Calculated properties

1. ScHf4N4 in I4/m, dilute Sb solute: DFT-r2SCAN solution energy of Sb 3.87 eV, enthalpy of dissolution per Sb atom at saturation 4.97 eV, Sb impurity relaxation volume Ω_rel 14.6 Å^3
2. MoRu3 in P-6m2, dilute Sb solute: DFT-r2SCAN solution energy of Sb 0.18 eV, enthalpy of dissolution per Sb atom at saturation 0.59 eV, Sb impurity relaxation volume Ω_rel 5.9 Å^3
3. ordered TiGe1.5Si0.5 in No. 20, isolated Sb solute atom: DFT-r2SCAN solution energy of Sb 0.39 eV, enthalpy of dissolution per Sb atom at saturation 0.39 eV, Sb impurity relaxation volume Ω_rel 10.4 Å^3
4. Sc3Si5 in No. 189, isolated Sb solute atom: DFT-r2SCAN solution energy of Sb 1.08 eV, enthalpy of dissolution per Sb atom at saturation 1.58 eV, Sb impurity relaxation volume Ω_rel 18.5 Å^3, enthalpy of solution at saturation relative to that from the pure element 0.50 eV
5. Zr2Mo2C3 in No. 12, isolated Sb solute atom: DFT-r2SCAN solution energy of Sb 4.30 eV, enthalpy of dissolution per Sb atom at saturation 4.40 eV, Sb impurity relaxation volume Ω_rel 4.6 Å^3
6. Zr6N5 in No. 12, isolated Sb solute atom: DFT-r2SCAN solution energy of Sb 4.52 eV, enthalpy of dissolution per Sb atom at saturation 6.29 eV, Sb impurity relaxation volume Ω_rel 24.0 Å^3
7. Sc3Hf5N8 in No. 166, isolated Sb solute atom: DFT-r2SCAN solution energy of Sb 5.36 eV, enthalpy of dissolution per Sb atom at saturation 5.36 eV, Sb impurity relaxation volume Ω_rel 6.2 Å^3
8. ordered Hf0.8Zr0.2C in No. 87, isolated Sb solute atom: DFT-r2SCAN solution energy of Sb 4.48 eV, enthalpy of dissolution per Sb atom at saturation 4.64 eV, Sb impurity relaxation volume Ω_rel 21.6 Å^3
9. A15 Nb3Si in Pm-3n, dilute Sb solute: DFT-r2SCAN solution energy of Sb -1.68 eV, enthalpy of dissolution per Sb atom at saturation -0.23 eV, Sb impurity relaxation volume Ω_rel 8.1 Å^3
10. CoGaGe2 in No. 63, isolated Sb solute atom: DFT-r2SCAN solution energy of Sb 0.86 eV, enthalpy of dissolution per Sb atom at saturation 1.13 eV, Sb impurity relaxation volume Ω_rel 10.3 Å^3, enthalpy of solution at saturation relative to that from the pure element 0.27 eV
11. CoIr3 in No. 139, isolated Sb solute atom: DFT-r2SCAN solution energy of Sb 0.87 eV, enthalpy of dissolution per Sb atom at saturation 1.52 eV, Sb impurity relaxation volume Ω_rel 8.5 Å^3
12. FeB-type hafnium monosilicide in No. 62, isolated Sb solute atom: DFT-r2SCAN solution energy of Sb 1.12 eV, enthalpy of dissolution per Sb atom at saturation 1.58 eV, Sb impurity relaxation volume Ω_rel 10.7 Å^3, enthalpy of solution at saturation relative to that from the pure element 0.46 eV